Crystal  Case  Theory  Transition-state interatomic distance of the Si–Si bond made in the reaction [angstrom]  R(Si-Cl) in the transition-state geometry, new bond [angstrom]  TS bond length of the Si–Cl bond that is cleaved [angstrom]  Lower limit of the transition-state imaginary frequency [cm^-1]
Cl-covered Si(001)-2×1 with rebonded SB steps  reaction SiH2(g) + Cl* → SiH2Cl* (insertion in a surface bond) at a surface Si atom that is rebonded to a step, 4.73 nm² cell  r2SCAN+rVV10  2.96  2.37  2.24  144